Formula & Symmetry & Case & Functional & Energy in PBEsol above the lower structure in its try's report [meV per atom] \\
\hline
orthorhombic TiRhAs & Pnma & compare: structure & PBEsol against the same structure relaxed again & -35 \\